DFT results

DFT-PBEsol predicts that the Cs$_2$Po$_5$ (001) surface (C2/m) (5.3 Å thick) has a surface energy of 0.20 J m-2.
DFT-HSE06 gives the (10-10) surface of Mo2C (P-31m) (18.0 Å film) (remark: doubtful: it includes the strain energy of another functional's geometry) a surface energy of 3.34 J m-2.
r²SCAN+SOC predicts that the C$_2$InSc$_4$Sn (11$\bar{2}$0) surface (P$\bar{6}$m2) (5.0 Å thick) (remark: doubtful: it includes the strain energy of another functional's geometry) has a surface energy of 1.57 J m-2.
DFT-HSE06 predicts that the AuSi$_2$SrZn (100) surface (I$\bar{4}$m2) (6.4 Å thick) (remark: doubtful: it includes the strain energy of another functional's geometry) has a surface energy of 0.99 J m-2.
r²SCAN+SOC predicts that the (100) surface of Pt2CuIn (I4/mmm) (4.0 Å film) has a surface energy of 1.65 J m-2.
r²SCAN+rVV10 predicts that the (001) surface of Nb4CrN5 (I4/m) (8.6 Å film) has a surface energy of 1.75 J m-2.
PET-MAD-S 1.6 (machine-learned potential) gives the Al$_2$In$_3$P$_5$ (010) surface (C2/m) (3.7 Å thick) a surface energy of 0.53 J m-2.
PET-MAD-S 1.6 (machine-learned potential) gives the MoNbTaW (110) surface (F$\bar{4}$3m) (4.5 Å thick) a surface energy of 2.85 J m-2.
DFT-r2SCAN gives the Pt$_2$ScSi$_2$ (100) surface (P4/nmm) (9.7 Å thick) a surface energy of 1.62 J m-2.
DFT-r2SCAN predicts that the BCoMg (101) surface (P4/nmm) (11.9 Å thick) has a surface energy of 2.10 J m-2.
DFT-r2SCAN predicts that the La$_2$Mg (100) surface (Cmcm) (3.8 Å thick) has a surface energy of 0.85 J m-2.
DFT-r2SCAN gives the (10-10) surface of Ti5Si (R32) (8.6 Å film) a surface energy of 2.17 J m-2.
PET-OMat-S (machine-learned potential) predicts that the AgBa$_4$In (101) surface (P4/mmm) (7.9 Å thick) has a surface energy of 0.20 J m-2.
DFT (LDA) gives the Cu$_2$In$_2$Sb (100) surface (C2/m) (12.9 Å thick) (remark: doubtful: it includes the strain energy of another functional's geometry) a surface energy of 0.64 J m-2.
PET-OMat-S (machine-learned potential) predicts that the AlCu$_7$ (11$\bar{2}$0) surface (R$\bar{3}$m) (5.2 Å thick) has a surface energy of 1.50 J m-2.
DFT-HSE06 gives the CrB-type GeY (110) surface (Cmcm) (3.9 Å thick) (remark: doubtful: it includes the strain energy of another functional's geometry) a surface energy of 1.66 J m-2.